crystal	space group	case	method	remark	result
WRuCo₂	I4̄m2	-	HSE06 hybrid DFT	doubtful; without LO-TO splitting	highest Γ-point phonon frequency 285 cm-1
Hf₂CuAs₄	P4̄m2	-	DFT (PBEsol)	-	E_form -0.6 eV per atom
ZrNi₂In	Fm3̄m	constrained to the TiNi₂In lattice	DFT (PBEsol)	without LO-TO splitting	highest Γ-point phonon frequency 242 cm-1
PdPtNi₂	P4/mmm	-	EAM (force field)	without LO-TO splitting	highest Γ-point phonon frequency 258 cm-1